First-principles data

Crystal	Space group	Case	experiment	Theory	Remark	Result
TaSi5C6	P3m1	+3% (0001) biaxial strain, out-of-plane dimension fixed	-	GFN1-xTB (tight binding)	-	DOS near E_F (about ±0.4 eV) 0.223 states/eV per atom; strain energy 29.13 meV per atom; mean in-plane stress σ_∥ (positive = tensile) 12.49 GPa
Mg3TlNiO6	R-3c	-	-	PBE+U	-	lattice constant a 8.963 Å; unit-cell parameter c 10.70 Å
PbSi2C3	P3m1	-	-	DFT-r2SCAN	-	computed band gap 0.75 eV
Hf4VCN4	R3m	-	-	DFT-PBEsol	-	DOS near E_F (about ±0.2 eV) 0.428 states/eV per atom
MgGeN2	P21/c	+2% (010) biaxial strain	-	DFT-PBE	-	strain energy 5.945 meV per atom; mean in-plane stress σ_∥ (positive = tensile) 3.712 GPa
PdNiAuAg	Cm	-	-	EAM (force field)	-	cell volume per atom 15.1 Å³ per atom
CuCrS2	R3m	-2% (0001) biaxial strain	unstrained CuCrS2 (R3m): a = 3.492, c = 18.87 Å	DFT-PBEsol	-	lattice constant a 3.393 Å; unit-cell parameter c 18.39 Å; crystal density 4.881 g/cm^3; mean nearest-neighbor separation 2.252 Å; distance from sulfur to the closest atom in its first coordination shell 2.178 Å; distance from sulfur to the furthest atom in its first coordination sphere 2.433 Å
Ag3Sn	Pm-3m	-	-	SevenNet-l3i5 (machine-learned potential)	-	longitudinal wave velocity of the polycrystalline aggregate 3.051 km/s; polycrystalline transverse sound velocity 1.039 km/s; Debye characteristic temperature from elastic data 130.4 K
ZrNb2	Fd-3m	-	-	PET-OMat-S (machine-learned potential)	without LO-TO splitting	maximum zone-center phonon frequency (no LO-TO splitting) 283 cm-1
WMoO6	-	freestanding sheet	-	DFT-PBE	-	lattice constant a 3.724 Å; cell parameter along the b axis 3.853 Å; mean nearest-neighbor separation 1.786 Å; thickness between the outermost atoms 6.438 Å
Sn2SiGe7C10	C2	shear strain of +1.5% between the [100] and [001] directions	-	DFT-HSE06	-	computed band gap 2.13 eV
rhombohedral Sb	R-3m	-	-	DFT (LDA)	doubtful: it includes the strain energy of another functional's geometry	relative energy vs. the Pm-3m polymorph -30.98 meV per atom
Os2P3C	Pmn21	under an applied pressure of 8 GPa	-	DFT-PBEsol	-	DOS near E_F (about ±0.4 eV) 0.327 states/eV per atom
CuSbBr4	-	sheet	-	PW91	-	directionally averaged hole effective mass (harmonic mean) 1.008 m₀
Ag12Sn3Sb	Pmm2	+1.5% uniaxial strain along [100]	-	DFT-PBEsol	-	DOS near E_F (about ±0.4 eV) 0.258 states/eV per atom; strain energy 1.085 meV per atom; σ (uniaxial, tension positive) 1.207 GPa
Bi2InGaO6	P-6m2	-	-	DFT-PBE	-	average electron effective mass 0.39 m₀
wurtzite AlN	P63mc	-4.5% biaxial strain in the (11-20) plane	unstrained AlN (P63mc): electronic permittivity 4.6, refractive index 2.1 (infrared)	DFT-PBEsol	-	average electronic part of the relative permittivity 4.509; directionally averaged long-wavelength refractive index 2.123
GdVB4	Pbam	-	-	PBE+U	-	net spin moment 1.16 Bohr magnetons per atom
BiSbIBr5	-	sheet, +2.25% biaxial strain in its plane	-	DFT (LDA)	doubtful	valence band maximum below the vacuum level 7.11 eV
Pb3SnO4	P4mm	-	-	HSE06@PBE	-	computed smallest direct gap 2.687 eV
rock salt ZrN	Fm-3m	-	C44 138 GPa (rock salt), Poisson's ratio 0.25, Debye temperature 515 K (B1, calorimetric, computed per mole of metal atoms only, low-temperature specific heat)	DFT-PBEsol	-	elastic modulus C44 125.1 GPa; Poisson's ratio from the Hill-averaged bulk and shear moduli 0.249; longitudinal wave velocity of the polycrystalline aggregate 8.106 km/s; polycrystalline transverse sound velocity 4.687 km/s; Debye characteristic temperature from elastic data 680.5 K
Ga4Te3Se	P-3m1	P-3m1 order with 0% unlike pairs	-	PBE+D3(BJ)	-	formation energy -0.35 eV atom⁻¹
WTiMo2Te8	Pmm2	+0.75% uniaxial strain parallel to [100]	-	rev-vdW-DF2	-	distance from titanium to the furthest atom in its first coordination sphere 2.794 Å; average transverse strain -0.238 %
InS	Fm-3m	-	-	RPBE	-	DOS near E_F (about ±0.2 eV) 0.494 states/eV per atom; mean carrier speed at the Fermi energy 7.689 10⁵ m/s